First-principles data

With HSE06, we obtain for orthorhombic KCdPO$_{4}$ (No. 63) a calculated least direct gap of 4.76 eV and a calculated band gap with spin-orbit coupling of 4.37 eV.
Calculations on orthorhombic SRO with HSE06 yield a calculated least direct gap of 0.83 eV.
Calculations on monoclinic aluminum arsenate (AlAsO$_{4}$) (No. 4) with HSE06 yield a calculated least direct gap of 6.30 eV and a calculated band gap with spin-orbit coupling of 6.28 eV.
Calculations on orthorhombic CaSn$_{2}$O$_{4}$ (No. 74) with HSE06 yield a calculated least direct gap of 2.70 eV, a calculated band gap with spin-orbit coupling of 2.36 eV and a calculated least direct gap with spin-orbit coupling of 2.69 eV.
With HSE06, we obtain for monoclinic SrPH (No. 11) a calculated least direct gap of 1.60 eV and a calculated band gap with spin-orbit coupling of 1.45 eV.
With HSE06, we obtain for rhombohedral CuPCl (No. 166) a calculated least direct gap of 1.45 eV and a calculated band gap with spin-orbit coupling of 0.78 eV.
Calculations on monoclinic SrLaCuRuO$_{6}$ (No. 7) with HSE06 yield a calculated least direct gap of 2.42 eV.
With HSE06, we obtain for triclinic C$_{22}$H$_{26}$Cl$_{2}$N$_{6}$Pd (No. 2) a calculated least direct gap of 4.09 eV and a calculated band gap with spin-orbit coupling of 3.99 eV.
With HSE06, we obtain for Al2TiI4Br4 (C2/m) a calculated least direct gap of 2.99 eV and a calculated band gap with spin-orbit coupling of 2.93 eV.
With r2SCAN, we obtain for trigonal LaRuSbO$_{6}$ (No. 149) a calculated least direct gap of 0.28 eV and a calculated band gap with spin-orbit coupling of 0.21 eV.
With HSE06, we obtain for triclinic C$_{17}$H$_{16}$ClN$_{2}$O$_{2}$P (No. 2) a calculated least direct gap of 3.79 eV and a calculated band gap with spin-orbit coupling of 3.66 eV.
Calculations on monoclinic MnCmTeO$_{6}$ (No. 15) with HSE06 yield a calculated least direct gap of 3.05 eV and a calculated band gap with spin-orbit coupling of 2.97 eV.
Calculations on SrPtGeO5 (C2/c) with HSE06 yield a calculated least direct gap of 1.82 eV, a calculated band gap with spin-orbit coupling of 1.91 eV and a calculated least direct gap with spin-orbit coupling of 1.95 eV.
Calculations on sulfoapatite Ba$_{10}$(PO$_{4}$)$_{6}$S with HSE06 yield a calculated least direct gap of 4.25 eV and a calculated band gap with spin-orbit coupling of 4.24 eV.
With HSE06, we obtain for CaAgP3O9 (P-1) a calculated least direct gap of 5.21 eV and a calculated band gap with spin-orbit coupling of 5.00 eV.
With r²SCAN+rVV10, we obtain for Rb2ReI2Cl4 (C2/m) a calculated least direct gap of 1.95 eV and a calculated band gap with spin-orbit coupling of 1.68 eV.
Calculations on CeMn₂I₈ (C2/m) with HSE06 yield a calculated least direct gap of 1.62 eV and a calculated band gap with spin-orbit coupling of 1.46 eV.
Calculations on monoclinic ordered SnSe$_{0.5}$S$_{1.5}$ (No. 6) with HSE06 yield a calculated least direct gap of 1.92 eV, a calculated band gap with spin-orbit coupling of 1.75 eV and a calculated least direct gap with spin-orbit coupling of 1.89 eV.
Calculations on triclinic C$_{18}$H$_{13}$Cl$_{2}$NO$_{2}$ (No. 2) with HSE06 yield a calculated least direct gap of 3.63 eV and a calculated band gap with spin-orbit coupling of 3.60 eV.
Calculations on rhombohedral ordered MgSe$_{0.75}$S$_{0.25}$ (No. 160) with HSE06 yield a calculated least direct gap of 3.69 eV, a calculated band gap with spin-orbit coupling of 3.55 eV and a calculated least direct gap with spin-orbit coupling of 3.55 eV.
Calculations on rhombohedral Li$_{3}$CoCr$_{3}$O$_{8}$ (No. 166) with HSE06 yield a calculated least direct gap of 2.30 eV.
With HSE06, we obtain for Tl2Ba2CaCu2O8 (I4/mmm) a calculated least direct gap of 1.08 eV.
With HSE06, we obtain for monoclinic Ba$_{5}$Co$_{5}$O$_{13}$F (No. 9) a calculated least direct gap of 2.00 eV.
Calculations on orthorhombic RbMgPuSe$_{3}$ (No. 63) with HSE06 yield a calculated least direct gap of 2.73 eV.
Calculations on orthorhombic CsNa$_{5}$Se$_{3}$ (No. 63) with r²SCAN+rVV10 yield a calculated least direct gap of 2.55 eV.
With r²SCAN+U, we obtain for cubic Cu$_{6}$IrO$_{8}$Cl (No. 225) a calculated least direct gap of 1.14 eV and a calculated band gap with spin-orbit coupling of 1.01 eV.
Calculations on trigonal silver hydrogen phosphate (Ag$_{2}$HPO$_{4}$) (No. 151) with r2SCAN yield a calculated least direct gap of 1.88 eV.
With HSE06, we obtain for CsNaCeF₆ (P3̄1c) a calculated least direct gap of 5.48 eV, a calculated band gap with spin-orbit coupling of 5.34 eV and a calculated least direct gap with spin-orbit coupling of 5.34 eV.
Calculations on orthorhombic ordered RbI$_{0.25}$Br$_{0.75}$ (No. 65) with HSE06 yield a calculated least direct gap of 5.02 eV, a calculated band gap with spin-orbit coupling of 4.77 eV and a calculated least direct gap with spin-orbit coupling of 4.77 eV.
With HSE06, we obtain for trigonal SrRhRuO$_{6}$ (No. 149) a calculated least direct gap of 1.29 eV.
Calculations on monoclinic Sr$_{2}$ScWO$_{6}$ (No. 14) with HSE06 yield a calculated least direct gap of 1.15 eV.
With r²SCAN+U, we obtain for orthorhombic Ra$_{2}$GdCu$_{2}$CoO$_{7}$ (No. 47) a calculated least direct gap of 0.46 eV.